Simulation summary

With HSE06, we obtain for O_i defect in amorphous In-Ga-Zn oxide, cation ratio In:Ga:Zn = 5:1:6 (mean of the values at the individual sites) (remark: a learned potential made the glass; not checked against measurements, and a related check on crystals missed) a (2-/0) thermodynamic transition level above the valence band edge of 1.47 eV. Calculations on the reaction SiH2Cl2(g) → SiHCl2* + H* (dissociative adsorption) at the two atoms of one dimer (bare Ge and bare Ge) on clean Si(001)-(2×1) with its surface layer replaced by Ge (in-plane supercell area 2.36 nm²) with r2SCAN+rVV10 yield a R(Si-Ge) in the transition-state geometry, new bond of 2.85 Å, a R(H-Ge) in the transition-state geometry, new bond of 1.81 Å, a d(Si–H) at the TS (bond cleaved) of 1.61 Å and a lower bound on the imaginary frequency of the transition state of 160 cm-1. With r2SCAN+rVV10, we obtain for H2 adsorbed on amorphous Al2O3 (7.2 OH/nm²) after the reaction Mo(C6H6)2 → Mo(C6H6)* + C6H6 (in-plane cell area 1.11 nm²) (remark: not checked against measurements; one patch of a glass that a learned potential made; the precursor's own reaction is doubtful; the slab has a lower form) a molecular ΔE_ads (negative for binding) of -0.40 eV. With r2SCAN+rVV10 with HSE06 band edges, we obtain for Si on the P site (Si_P) in cubic ordered InAs0.25P0.75 in P-43m, No. 215 (alloy with ordered site occupancies, growth conditions best suited to forming the defect, μ_Si − μ_Si(elemental) = 0 eV, μ_P − μ_P(elemental) = -0.7 eV) (remark: not checked against measurements) a formation energy at the VBM for charge state -1 of 1.60 eV and a formation energy for EF in the middle of the band gap of 1.03 eV. With HSE06 on r2SCAN geometries, we obtain for an H atom (of a hydroxyl; nearest O at 0.988 and 1.68 Å; its O has In at 2.12 Å (which has 6 O), In at 2.31 Å (6 O)) at interstitial H (charge -1; as a hydroxyl; nearest metals In at 2.6 Å, In at 2.6 Å, In at 2.8 Å, In at 2.9 Å and In at 3.0 Å) in In2O3 in the amorphous phase (remark: such values missed their lab check, which had only other elements; a learned potential made the glass; it may ionize in a larger cell; metals trap two of the electrons, and in HSE06 such forms are almost never as stable as charge +1; includes a lasting rearrangement of the glass) a ²H quadrupole coupling constant C_Q of 0.223 MHz and a quadrupole asymmetry parameter η of 0.01. With rev-vdW-DF2//r2SCAN+rVV10, we obtain for the ligand transfer F* + AlCl(CH3)2 → Cl* + AlF(CH3)2, which hands Cl to a top Zr atom (originally bonded to 5 F and 3 O) on fluorinated monoclinic ZrO2(-111), with 18.0 F per nm² (1.33 nm² cell) (remark: r2SCAN+rVV10 missed its lab check on barriers; a higher saddle may lie on the way; the barrier may be largely the molecule's release from another site; the starting site has a lower form; the surface is metastable, as it has a lower form) an intrinsic activation energy (relative to the adsorbed reactant) of 0.72 eV, an apparent activation barrier relative to the separated reactants of -0.48 eV and a reverse barrier from the adsorbed products of 0.63 eV. Calculations on the reaction O-H* + MoF6 → O-MoF5* + HF at a full inhibitor layer of bis(dimethylamino)dimethylsilane (bound by SiMe2(NMe2)2 + H* → SiC4H12N* + C2H7N; 2.1 per nm²) on amorphous SiO2 with 4.1 OH per nm² (1.45 nm² cell) with r2SCAN+rVV10 (remark: not checked against measurements; one patch of a glass that a learned potential made; the slab has a lower form) yield a ΔETS (vs. separated reactants) of 0.55 eV, an Ea from the adsorbed state of 1.19 eV, a ΔE_rxn (separated reactants → adsorbed products) of 0.34 eV and a reaction energy including product desorption, relative to the separated reactants of 0.21 eV. Calculations on Pca2₁ HfO2 ((111) thin film, -3% biaxial misfit strain, collective polarization reversal with O²⁻ moving across the cation layers, via space group Pbcm) with r2SCAN (remark: not checked against measurements) yield a polarisation switching barrier of 152.5 meV per formula unit and a half of the polarisation reversal 2P_s along the c-axis of 66.9 μC cm⁻². With transition-state theory on r2SCAN+rVV10, we obtain for a single silver atom on the (110) face of tungsten (remark: this method missed its lab check on barriers) an adatom hop rate per path along the easy diffusion direction at 25 °C of 1.2e+08 s⁻¹, an adatom hop rate per path along the easy diffusion direction at 100 °C of 6.3e+08 s⁻¹, an adatom hop rate per path along the easy diffusion direction at 250 °C of 4.3e+09 s⁻¹ and an adatom hop rate per path along the easy diffusion direction at 400 °C of 1.2e+10 s⁻¹. Calculations on the NiCl + Cl⁺ + 2e⁻ channel in the electron ionization of gas-phase NiCl2 with PBE0-D3(BJ)//ωB97X-D3(BJ) (remark: not checked against measurements) yield a reaction threshold energy from thermochemistry at 0 K of 16.88 eV. With r2SCAN + spin-orbit coupling + Boltzmann transport with a constant relaxation time, we obtain for tetragonal La3Nb2N6 in I4/mmm, No. 139 (at the r2SCAN equilibrium geometry) (remark: the same calculation in r2SCAN missed its lab check on Hall coefficients for a constant mean free path; so anisotropic that a polycrystal's value can lie far from the mean; numerically unsure, as it hardly conducts in one direction) an ordinary low-field Hall coefficient RH for B ∥ a at 295 K (negative for electrons) of -5.95 ×10⁻¹⁰ m³/C, a RH (ordinary, B → 0, B ∥ c, T = 295 K, negative if electron-like) of -11.8 ×10⁻¹⁰ m³/C and an ordinary Hall coefficient R0 in the weak-field limit at 295 K, averaged over directions (negative for electron-like carriers) of -7.91 ×10⁻¹⁰ m³/C. With r2SCAN, we obtain for an O vacancy near the amorphous-Al2O3/bixbyite-In2O3(001) interface (5.2 Å into the amorphous Al2O3 from interface 1, total charge +2, reaction: H in the O vacancy + H on a nearby anion → the vacancy + H2) (remark: one path at one site in one model; not checked against measurements) a forward barrier height of 0.61 eV, an activation energy of the reverse reaction of 0.32 eV and an energy difference between final and initial states, E_f − Ei of 0.28 eV.